Calculated properties

[r²SCAN] pyrite-type GeO2, (1 1 0)-oriented surface: surface energy = 1.06 J/m²